Mo2VC (space group P63/mmc, no. 194) | PET-OMat-S (machine-learned potential) | lowest optical phonon at the zone centre (negative if imaginary): -69.31 cm⁻¹
RbBaCO3F (space group P-6m2) | LDA | lowest optical phonon at the zone centre (negative if imaginary): -42.28 cm⁻¹ | mean electronic relative permittivity: 2.513 | long-wavelength refractive index (mean over directions): 1.585 | birefringence (extraordinary less ordinary index): -0.116
KAlSnO4 (space group I-4, no. 82) | GGA-PBEsol | lowest optical phonon at the zone centre (negative if imaginary): 93.43 cm⁻¹ | mean electronic relative permittivity: 2.807 | long-wavelength refractive index (mean over directions): 1.675 | birefringence (extraordinary less ordinary index): -0.005
SnGe2O6 (space group Ima2) | HSE | lowest optical phonon at the zone centre (negative if imaginary): -76.14 cm⁻¹
1T-tantalum(IV) telluride (space group P-3m1, no. 164) | rVV10 | lowest optical phonon at the zone centre (negative if imaginary): 106.9 cm⁻¹
Hf2Co3Al (space group Cmmm) | PET-OMat-S (machine-learned potential) | lowest optical phonon at the zone centre (negative if imaginary): 87.06 cm⁻¹
PtSi2 (space group Pnnm, no. 58) | r²SCAN | lowest optical phonon at the zone centre (negative if imaginary): 94.53 cm⁻¹
NbCu2 (space group I4/mmm, no. 139) | GGA-PBEsol | lowest optical phonon at the zone centre (negative if imaginary): 157.7 cm⁻¹